r2SCAN+rVV10 predicts that a wurtzite AlN(0001) slab between two NiAl(110) contacts held at equal potential (film thickness 8 cation planes, CsCl-structured NiAl strained in-plane to match the film, atomically sharp interfaces, single-domain state) (remark: not checked against measurements) has a mean out-of-plane polar cation-anion offset in the bulk of 0.59 Å. r2SCAN+rVV10 gives the Al(111)/w-Al0.67Sc0.33N(0001)/Al(111) capacitor in short circuit (8 cation planes thick, ordered alloy with zigzag chains of the rarer cation, fcc Al strained to fit the film, abrupt single-domain model, with 1/3 O added for each outermost cation at its top interface, polarized away from the top interface) (remark: not checked against measurements) a mean out-of-plane polar cation-anion offset in the bulk of 0.50 Å. r2SCAN+rVV10 predicts that a shorted capacitor of polar (Pca21) ZrO2 (001) between N-ended VN(111) electrodes (8 cation planes thick, rock-salt VN strained to fit the film, abrupt single-domain model, polarization counted from cubic fluorite) (remark: not checked against measurements) has a mean out-of-plane polar cation-anion offset in the bulk of 0.29 Å. r2SCAN+rVV10 predicts that a metal–ferroelectric–metal stack (P4mm BaTiO3 (001) film, TiC (001) electrodes, short-circuited) (16 cation planes thick, ending in TiO2 below and BaO above, rock-salt TiC strained to fit the film, abrupt single-domain model, polarized away from the top interface) (remark: not checked against measurements) has a mean out-of-plane polar cation-anion offset in the bulk of 0.14 Å. r2SCAN+rVV10 predicts that a shorted capacitor of polar (Pca21) ZrO2 (001) between VO2-ended SrVO3(001) electrodes (8 cation planes thick, cubic perovskite SrVO3 strained to fit the film, abrupt single-domain model, polarization counted from cubic fluorite) (remark: not checked against measurements) has a mean out-of-plane polar cation-anion offset in the bulk of 0.29 Å. r2SCAN+rVV10 predicts that ferroelectric orthorhombic (Pca2_1) ZrO2(001) sandwiched between NiAl(110) electrodes under short-circuit conditions (sharp-interface monodomain model, 8 cation planes, NiAl (CsCl prototype) strained to the film's in-plane cell, cubic fluorite reference for P) (remark: not checked against measurements) has a mean out-of-plane polar cation-anion offset in the bulk of 0.29 Å. r2SCAN+rVV10 predicts that the Mo(110)/w-AlN(0001)/Mo(110) capacitor in short circuit (6 cation layers thick, bcc Mo strained to match the film, abrupt interfaces, single domain) (remark: not checked against measurements) has a mean out-of-plane polar cation-anion offset in the bulk of 0.59 Å. r2SCAN+rVV10 gives a ferroelectric Pca2_1 Hf0.5Zr0.5O2(001) film sandwiched between Ta-terminated TaN(111) electrodes under short-circuit conditions (t_FE = 6 cation layers, ordered cations, B1-TaN strained to the FE lattice, abrupt monodomain model, P vs. cubic fluorite) (remark: not checked against measurements) a mean out-of-plane polar cation-anion offset in the bulk of 0.29 Å.